Computed values

According to DFT (PBEsol), La2WO6 (I-42m, no. 121) (+1% isotropic strain within the (001) plane) has a relative change in the (001) interplanar spacing of -1.086 %.